Simulation summary

| Compound | Space group | Method | Result |
|---|---|---|---|
| triclinic Mg₅I₂O₁₂ | #1 | r2SCAN shifted to the HSE06 gap | n(589 nm) at 25° from the b axis 1.81; index of refraction at 25° to the a-axis for a wavelength of 589 nm 1.83; index of refraction at 589 nm for light polarized 34° from the c-axis 1.85 |
| trigonal thallium cadmium manganese fluoride Tl₃Cd₂MnF₉ | #164 | r2SCAN+U | largest local spin moment inside an integration sphere 4.24 μ_B |
| Mn₃Cr₂Si₃O₁₂ garnet | - | r2SCAN+U | effective valence band density of states (300 K) 1.2e+20 cm⁻³; energy separation to the next valence band of the same spin 0.00 eV; energy offset to the valence-band maximum of the other spin channel 1.69 eV |
| rhombohedral intermetallic BaMg₂Ag₂Ga₂ | #166 | r2SCAN | resistivity × MFP, worst axis 28.0 ×10⁻¹⁶ Ω m² |
| spinel magnesium scandium sulfide | - | r2SCAN | 3d-projected electron count per Sc site in the occupied bands 1.6; 3p-projected electron count per S site in the occupied bands 5.0; occupied S 3p band center relative to the valence band maximum -1.96 eV |
| tetragonal calcium copper gold germanide Ca₂CuAu₃Ge₄ | #115 | r2SCAN | Au–Ge nearest-neighbor distance 2.49 Å; Cu–Ge nearest-neighbor distance 2.54 Å; Ca–Ge nearest-neighbor distance 3.23 Å |
| orthorhombic intermetallic YPd₂In₅ | #71 | r2SCAN | average volume per atom 22 Å3/atom |
| V5Mn6Ge | Cmmm | r2SCAN | 3d-projected electron count per V site in the occupied bands 3.9; normalized first moment of the occupied V 3d projected density of states about EF -1.93 eV; 3d-projected electron count per Mn site in the occupied bands 5.8; normalized first moment of the occupied Mn 3d projected density of states about EF -2.55 eV; 4s-projected electron count per Ge site in the occupied bands 1.5; normalized first moment of the occupied Ge 4s projected density of states about EF -9.73 eV |
| monoclinic neodymium iodate | #14 | r2SCAN | conduction-band effective mass 11° off the bc-plane normal 2.3 m_0; effective electron mass in the b direction 2.7 m_0; electron effective mass at 11° from the c axis 3.9 m_0 |
| orthorhombic intermetallic CaYNi₄In₂ | #25 | r2SCAN | ωp 3.72 eV; vF,rms 3.71 ×10⁵ m/s; bulk resistivity × electron mean free path 14.6 ×10⁻¹⁶ Ω m²; ωp,min 3.61 eV; largest principal plasma frequency 3.81 eV; product of resistivity and electron mean free path along the most favourable axis 13.3 ×10⁻¹⁶ Ω m² |
| Ba2Mg4Ga3Al | P-4m2 | r2SCAN | L* 76; colour parameter a* -1; b* coordinate in CIELAB colour space -2; chroma (C*ab) 2 |
| tetragonal intermetallic SrCaNi₈Sn₄ | #97 | r2SCAN | ωp 3.28 eV; vF,rms 3.34 ×10⁵ m/s; bulk resistivity × electron mean free path 16.2 ×10⁻¹⁶ Ω m²; ωp,min 3.01 eV; largest principal plasma frequency 3.75 eV; product of resistivity and electron mean free path along the most favourable axis 11.6 ×10⁻¹⁶ Ω m² |
| BaAuSeF | Cmme | r2SCAN | stiffness matrix element C44 38.4 GPa; stiffness matrix element C55 11.7 GPa; stiffness matrix element C66 21.9 GPa |
| Sr7V4Te12O41 | P-1 | HSE06 | calculated band-gap energy 4.0 eV |
| orthorhombic intermetallic Sc₆Mg₅In | #65 | r2SCAN | shear modulus of elasticity 34.1 GPa; elastic modulus 84.9 GPa; Poisson's ratio 0.24; theoretical density 3.05 g/cm3; bulk modulus 55.3 GPa; universal elastic anisotropy index 3.6 |
| PrMoO4Cl | P21/c | r2SCAN | electron density-of-states effective mass 4.8 m_0; electron effective density of states (Nc) at 300 K 2.6e+20 cm⁻³; CB1–CB2 separation 0.00 eV; effective mass of a hole (m*h) 1.9 m_0; mdh* 2.4 m_0; effective valence band density of states (300 K) 9.1e+19 cm⁻³ |